First-principles data

monoclinic ordered MgGeAs<sub>1.5</sub>P<sub>0.5</sub> (space group C2); DFT (r2SCAN); compression modulus: 63 GPa
trigonal SnGeSi<sub>4</sub> (space group P3m1); PET-OMAD-S (machine-learned potential); compression modulus: 72 GPa
BaZn2Al (space group R-3m); PET-MAD-S 1.6 (machine-learned potential); compression modulus: 44 GPa
hexagonal CuZnAs (space group P6<sub>3</sub>mc); HSE12s; compression modulus: 73 GPa
tetragonal HfPtPd<sub>2</sub> (space group P4/mmm); DFT (PBEsol); compression modulus: 222 GPa
monoclinic Pd<sub>3</sub>PtSn<sub>4</sub> (space group Pm); MACE-MPA-0 (machine-learned potential); compression modulus: 81 GPa
monoclinic Mg<sub>6</sub>TeS<sub>5</sub> (space group Cm); DFT (PBEsol); compression modulus: 53 GPa
InMnSn (space group P4/nmm); DFT (PBEsol); compression modulus: 63 GPa
orthorhombic ordered CaSe<sub>0.25</sub>Te<sub>0.75</sub> (space group Cmmm); DFT (LDA); compression modulus: 47 GPa
NiAs-type IrSn; DFT (r2SCAN); compression modulus: 172 GPa
rhombohedral ordered Sc<sub>0.5</sub>In<sub>0.5</sub>N (space group R-3m); DFT (PBEsol); compression modulus: 196 GPa
monoclinic Ti<sub>5</sub>Al<sub>2</sub> (space group C2/m); HISS; compression modulus: 130 GPa
monoclinic ordered Mg<sub>0.5</sub>Cd<sub>0.5</sub>Se<sub>0.5</sub>Te<sub>0.5</sub> (space group Cc); DFT (PBEsol); compression modulus: 44 GPa
InGaTe (space group P3m1); hybrid DFT (HSE06); compression modulus: 26 GPa
B5P4Sb (space group Imm2); PET-OMAD-S (machine-learned potential); compression modulus: 147 GPa
tetragonal PdCu<sub>4</sub> (space group I4/m); MACE-MPA-0 (machine-learned potential); compression modulus: 142 GPa
tetragonal La<sub>2</sub>InGe (space group P4/mmm); DFT (PBEsol); compression modulus: 61 GPa
cubic La<sub>3</sub>AlS (space group Pm-3m); PET-OMat-S (machine-learned potential); compression modulus: 50 GPa
hexagonal NiAg<sub>2</sub>Sn<sub>2</sub> (space group P-6m2); DFT (PBEsol); compression modulus: 103 GPa
rhombohedral CsIrO<sub>2</sub> (space group R-3m); SevenNet-l3i5 (machine-learned potential); compression modulus: 116 GPa
tetragonal Cr<sub>3</sub>MnSn<sub>2</sub> (space group P4mm); hybrid DFT (HSE06); compression modulus: 197 GPa
orthorhombic ordered Cs<sub>0.5</sub>Rb<sub>0.5</sub>LiHgSe<sub>2</sub> (space group Cmm2); DFT (PBEsol); compression modulus: 19 GPa
trigonal Ba<sub>2</sub>SCl<sub>2</sub> (space group P-3m1); DFT (LDA); compression modulus: 42 GPa
WHfTiO6 (space group P1); PET-OMat-S (machine-learned potential); compression modulus: 34 GPa
trigonal Tl<sub>7</sub>InS<sub>4</sub> (space group P3m1); DFT (PBEsol) (remark: doubtful: it relaxed to a cell whose proportions differ from the given one's by over 8%); compression modulus: 23 GPa
Sr4SSe3 (space group P4/mmm); SevenNet-l3i5 (machine-learned potential); compression modulus: 43 GPa
orthorhombic BaCa<sub>2</sub>O<sub>3</sub> (space group Immm); MACE-MPA-0 (machine-learned potential); compression modulus: 86 GPa
trigonal ordered Hf<sub>1.5</sub>Zr<sub>0.5</sub>S (space group P-3m1); DFT (PBEsol); compression modulus: 141 GPa
monoclinic LiHg<sub>2</sub>TlSe<sub>2</sub>S<sub>2</sub> (space group C2); PET-MAD-S 1.6 (machine-learned potential); compression modulus: 40 GPa
YRuSi (space group P-6m2); PET-OMAD-S (machine-learned potential); compression modulus: 113 GPa
trigonal LaCu<sub>2</sub>P<sub>2</sub> (space group P-3m1); PET-MAD-S 1.6 (machine-learned potential); compression modulus: 87 GPa
tetragonal AgCu<sub>2</sub>AsTe<sub>4</sub> (space group I-42m); DFT (PBEsol); compression modulus: 57 GPa